When GaLiSSe [I2_12_12_1] (-0.75% biaxial strain in the (001) plane) is calculated with HSE, the theoretical minimum direct band gap is 3.683 eV, the E(ε) − E(0) is 0.353 meV per atom and the average in-plane stress (σxx + σyy)/2 (tensile > 0) is -0.353 GPa.
When Cs3KLi2P2 [Pm] is calculated with GGA-PBEsol, the atomic volume is 32.3 Å³/atom.
We ran r²SCAN on CdGeN2 (cadmium germanium nitride) [R-3m] and found that its DOS within ~0.2 eV of EF is 0.139 states/eV per atom.
When BiFTe [P6_3mc] (-2% biaxial strain in the (0001) plane) is calculated with r2SCAN+D3(BJ)-ATM, the mean high-frequency relative permittivity is 8.004 and the long-wavelength index of refraction (isotropic average) is 2.829.
We ran HSE on BaMg2S3 [P-3m1] and found that its conduction-band effective mass is 0.49 mₑ.
We ran r²SCAN on GeHf [Fm-3m] (remark: doubtful: two programs disagree under PBEsol) and found that its electron-phonon coupling constant λ is 0.218.
When CuMg4Tl [I422] is calculated with r²SCAN, the mass density is 4.830 g cm⁻³, the average nearest-neighbor distance ⟨dNN⟩ is 2.832 Å, the a is 6.808 Å, the c-axis length is 5.417 Å and the avg. NN distance at the Cu site (10 neighbors) is 2.857 Å.
When Ca2O3Sr [P-3m1] (at 6 GPa) is calculated with r²SCAN, the frequency of the lowest Γ-point optical mode (negative values denote imaginary frequencies) is 131.5 1/cm, the mean high-frequency relative permittivity is 3.566, the long-wavelength index of refraction (isotropic average) is 1.888 and the birefringence Δn (ne − no) is 0.001.